Computed values

MACE-MPA-0 (machine-learned potential) gives Fe_Mn in L21 MnIr2Ga (1 in 8) a substitution energy of 0.62 eV.
WC predicts that the (0001) surface of Ni3Au2In2 in R-3m (13.3 Å film) has a work function of 4.36 eV.
PBEsol predicts that Zn4AlIn3N4O4 in P1, no. 1 has a volume of 13.0 Å³ per atom.
vdW-DF gives Sb_S (site 3 of 3) in Hg5ZnS3Se3 in P3m1, no. 156 (1 in 9) (remark: doubtful: it includes the strain energy of another functional's geometry) a substitution energy of 2.17 eV.